[HSE06] YZn2Ga2 (space group I4/mmm), (100) surface, 10.1 Å film: E_vac − E_F = 4.13 eV